DFT results

Task: estimate the transition-state theory on r2SCAN+rVV10 (no better than guessing on published processes) result for the initial uptake of tricarbonyl(cycloheptatriene)molybdenum after the inhibitor (dimethylamino)trimethylsilane (100 Pa; a full layer wherever it stays) on adsorbate-free TiN(100) paired with non-crystalline SiO₂ bearing 4.1 OH per square nanometre (precursor at 10 Pa) (remark: this method missed its lab check on sticking probabilities; first steps on ideal surfaces, not a film's selectivity; one patch of a glass that a learned potential made; the slab has a lower form; this approach missed its lab check on selectivity; uptake on SiO2 is rough; uptake on TiN(100) may be too high).
Answer: log10 of the uptake rate on TiN(100) over that on SiO2 (150 °C) 26.5 and log10 of the uptake rate on TiN(100) over that on SiO2 (250 °C) 22.5